Task: estimate the PBE result for CrGeAs (space group Pbca).
Answer: E_form 0.10 eV per atom